First-principles data

At the PET-OMAD-S (machine-learned potential) level, a zinc-for-aluminum substitution in Al₄RhMg₂Ge₂ (C2/m) (substituted fraction x = 1/16) shows a substitution energy E_sub of 0.42 eV. At the HSE12 level, WS₃ (P4/nmm) shows a cell volume per atom of 31.8 Å³ per atom.